Crystal & Space group & Method & Electron band mass [m₀] \\
\hline
Al$_2$As$_2$GaInSb$_2$ & Cm & DFT-r2SCAN & 0.07 \\
ordered MgS$_{0.6}$Te$_{0.4}$ & I-4m2 & LAK & 0.31 \\